Simulation summary

## In-Ga-Zn oxide (amorphous, 2:1:3 metal atomic ratio), O atom (bonded to 1 In and 3 Zn; 2.75 Å from the defect) at an O vacancy holding one H (charge -1; as H on metal; the missing O was bonded to 3 In and 1 Zn; nearest metals In at 2.0 Å, In at 2.1 Å, Zn at 2.4 Å, Zn at 3.2 Å and Zn at 3.2 Å)
LAK on r2SCAN geometries results
remark: such values missed their lab check; a learned potential made the glass; it may ionize in a larger cell; metals trap two of the electrons, and in HSE06 such forms are almost never as stable as charge +1; includes a lasting rearrangement of the glass
quadrupole coupling C_Q of ¹⁷O: -1.51 MHz

## amorphous In2O3, O atom (bonded to 3 In at 2.05 to 2.15 Å) (the lower in coupling of 2 such), defect-free, quenched sample 7
DFT-r2SCAN results
remark: such values missed their lab check; a learned potential made the glass
quadrupole coupling C_Q of ¹⁷O: 4.96 MHz
field-gradient asymmetry η: 0.71

## amorphous gallium-zinc oxide (1:1 Ga:Zn), O atom (bonded to 1 Ga and 3 Zn; 3.14 Å from the defect) at an O vacancy with one H 2.2 Å away (charge -1; as H on metal; the missing O was bonded to 1 Ga and 3 Zn; the metals nearest to the vacant site are Zn at 1.5 Å, Zn at 1.9 Å, Zn at 2.1 Å, Ga at 2.3 Å and Ga at 3.4 Å)
HSE06 on r2SCAN geometries results
remark: such values missed their lab check; a learned potential made the glass; the structure isn't a minimum in HSE06; metals trap two of the electrons; the sign means little, as η is near 1
quadrupole coupling C_Q of ¹⁷O: -2.68 MHz

## In-Ga-Zn oxide (amorphous, 2:1:2 metal atomic ratio), O atom (bonded to 1 In, 1 Ga and 2 Zn; 2.54 Å from the defect) at an O vacancy holding one H (charge -1; as H on metal; the missing O was bonded to 1 In, 1 Ga and 1 Zn; nearest metals Ga at 1.5 Å, Zn at 1.9 Å, In at 2.0 Å, Zn at 3.4 Å and Zn at 3.7 Å)
DFT-r2SCAN results
remark: such values missed their lab check; a learned potential made the glass; it may ionize in a larger cell; metals trap two of the electrons, and in HSE06 such forms are almost never as stable as charge +1
quadrupole coupling C_Q of ¹⁷O: 3.19 MHz
field-gradient asymmetry η: 0.69

## In-Ga-Zn oxide (amorphous, 1:2:1 metal atomic ratio), O atom (bonded to 2 In and 1 Zn; 3.22 Å from the defect) at an O vacancy (charge +2; the missing O was bonded to 2 Ga and 2 Zn; nearest metals Ga at 2.1 Å, Zn at 2.2 Å, Zn at 2.5 Å, Ga at 2.6 Å and Ga at 3.4 Å)
LAK on r2SCAN geometries results
remark: such values missed their lab check; a learned potential made the glass
quadrupole coupling C_Q of ¹⁷O: 4.74 MHz

## In-Ga-Zn oxide (amorphous, 4:2:3 metal atomic ratio), O atom (bonded to 4 In; 3.93 Å from the defect) at an O vacancy (charge 0; the missing O was bonded to 1 In, 1 Ga and 2 Zn; nearest metals Ga at 1.5 Å, Zn at 1.7 Å, Zn at 2.1 Å, In at 2.4 Å and Zn at 3.4 Å)
LAK on r2SCAN geometries results
remark: such values missed their lab check; a learned potential made the glass
quadrupole coupling C_Q of ¹⁷O: 2.25 MHz

## In-Ga-Zn oxide (amorphous, 1:4:1 metal atomic ratio), O atom (neighbours Ga at 1.77 Å (which has 4 O), Zn at 1.89 Å (3 O), Zn at 1.97 Å (4 O); 2.94 Å from the defect) at an O vacancy (charge +2; the missing O was bonded to 3 Ga; nearest metals Ga at 2.3 Å, Ga at 2.3 Å, Ga at 2.9 Å, Zn at 3.0 Å and Ga at 3.0 Å)
HSE06 on r2SCAN geometries results
remark: such values missed their lab check; a learned potential made the glass; includes a lasting rearrangement of the glass
quadrupole coupling C_Q of ¹⁷O: 4.98 MHz
field-gradient asymmetry η: 0.73

## amorphous gallium-zinc oxide (1:2 Ga:Zn), O atom (neighbours Ga at 1.86 Å (which has 4 O), Zn at 2.01 Å (3 O), Zn at 2.05 Å (4 O), Zn at 2.15 Å (4 O); 2.57 Å from the defect) at an O vacancy with one H 3.9 Å away (charge -1; as H on metal; the missing O was bonded to 1 Ga and 3 Zn; the metals nearest to the vacant site are Zn at 1.5 Å, Zn at 1.6 Å, Zn at 1.8 Å, Zn at 2.0 Å and Zn at 3.3 Å)
LAK on r2SCAN geometries results
remark: such values missed their lab check; a learned potential made the glass; metals trap two of the electrons, and in HSE06 such forms are almost never as stable as charge +1
quadrupole coupling C_Q of ¹⁷O: -2.40 MHz
field-gradient asymmetry η: 0.18